Computed values

optB88-vdW predicts that Ta₅Pd (Cmmm) has a calculated band gap of 0.0 eV.
r2SCAN+rVV10 gives an atomically thin sheet of CrSeBr (chromium selenide bromide) (Pmmn) (2 monolayers) a calculated band gap of 0.6 eV.
r2SCAN+D3(BJ) predicts that Ta₂CSeTe (P3m1) has a calculated band gap of 0.0 eV.
hybrid DFT (HSE06) gives AgAuAl₂O₄ (C2/m) a calculated band gap of 2.1 eV.
DFT-PBEsol gives the (100) facet of LiO₃ (lithium ozonide) (Imm2) (6.8 Å thin film) a calculated band gap of 0.0 eV.
AM05 gives Ca₂AuO₂Cl (R3̄m) a calculated band gap of 2.9 eV.
hybrid DFT (HSE06) gives the (112̄0) facet of CsHSe (R3m) (8.4 Å thin film) a calculated band gap of 3.5 eV.
HISS gives TaNiSi (P6̄2m) a calculated band gap of 0.0 eV.
hybrid DFT (HSE06) gives the (001) surface of Sc2MoO6 (P42/mnm) (9.3 Å film) a calculated band gap of 3.2 eV.
HISS gives the (010) surface of TiCoNi4Al4 (Cm) (8.1 Å film) a calculated band gap of 0.0 eV.
hybrid DFT (HSE06) predicts that PtNi2Cu5 (I4/mmm) has a calculated band gap of 0.0 eV.
PBE0@PBE predicts that InGa₅PAs₅ (Cm) has a calculated band gap of 1.8 eV.